Computed values

Rh [Fm-3m], cleavage through a sheet of Ru on Rh sites in the (111) plane, 4.0 Ru per nm² or 1 per 4 primitive cells of the plane, neutral cell, cut between atomic planes 2.19 Å apart
functional: PBEsol on rescaled r²SCAN geometries
remark: not checked against measurements; may be of another magnetic state
change in the rigid work of separation per Ru atom (from the pure crystal's): 0.31 eV
peak traction (in rigid separation, estimated at r2SCAN's peak opening): 39.1 GPa
relative change in the peak traction (from the pure crystal's, estimated at r2SCAN's peak opening): 3.3 %